DFT results

[RPBE on rescaled PBEsol geometries] ruthenium metal in P6_3/mmc, atomic Br_ads on the (0001) face, unreconstructed vicinal (01-19) surface, alternating A and B steps, mean terrace width 10.5 Å, one Br per 8.1 Å of step, Br in an hcp site at the close-packed A step (square microfacet), bound to 2 step-edge and 1 terrace Ru atoms (remark: not checked against measurements): ΔE vs. lowest-energy terrace site = -0.09 eV